Calculated properties

r2SCAN with spin-orbit coupling gives hunchunite (PbAu2) an inversion energy by r2SCAN (negative if inverted) of -1.95 eV.

r2SCAN with spin-orbit coupling predicts that LaCdAsO (P4/nmm) has an inversion energy by r2SCAN (negative if inverted) of 1.49 eV.

r2SCAN with spin-orbit coupling predicts that BaLiSb (P63/mmc, hexagonal) has an inversion energy by r2SCAN (negative if inverted) of 1.07 eV.

r2SCAN with spin-orbit coupling gives MgBaGe (P4/nmm, tetragonal) an inversion energy by r2SCAN (negative if inverted) of -0.41 eV.

r2SCAN with spin-orbit coupling predicts that AuTlS2 (I-42d, tetragonal) has an inversion energy by r2SCAN (negative if inverted) of -1.43 eV.

r2SCAN with spin-orbit coupling predicts that BiCuThO (P4/nmm, tetragonal) has an inversion energy by r2SCAN (negative if inverted) of -0.37 eV.

r2SCAN with spin-orbit coupling gives Bi2Sn2Te5 (P-3m1) an inversion energy by r2SCAN (negative if inverted) of -0.24 eV.

r2SCAN with spin-orbit coupling gives CdPo (P42/mnm) an inversion energy by r2SCAN (negative if inverted) of -0.65 eV.

r2SCAN with spin-orbit coupling gives Pb2SbCl (P63/mmc, hexagonal) an inversion energy by r2SCAN (negative if inverted) of -0.98 eV.

r2SCAN with spin-orbit coupling gives Bi4HgP2 (C2/m, monoclinic) an inversion energy by r2SCAN (negative if inverted) of -0.40 eV.

r2SCAN with spin-orbit coupling gives Pb2LaBa2Li (P-4m2, tetragonal) an inversion energy by r2SCAN (negative if inverted) of -0.15 eV.

r2SCAN with spin-orbit coupling predicts that TeI (R-3m, rhombohedral) has an inversion energy by r2SCAN (negative if inverted) of -0.46 eV.

r2SCAN with spin-orbit coupling predicts that TlCaP (P63/mmc, hexagonal) has an inversion energy by r2SCAN (negative if inverted) of -1.37 eV.

r2SCAN with spin-orbit coupling predicts that SnGaNa (P-6m2, hexagonal) has an inversion energy by r2SCAN (negative if inverted) of -0.62 eV.

r2SCAN with spin-orbit coupling predicts that SnZnLi2 (F-43m, cubic) has an inversion energy by r2SCAN (negative if inverted) of 1.01 eV.

r2SCAN with spin-orbit coupling gives BaPb2Bi2Sb2 (R-3m) an inversion energy by r2SCAN (negative if inverted) of -1.01 eV.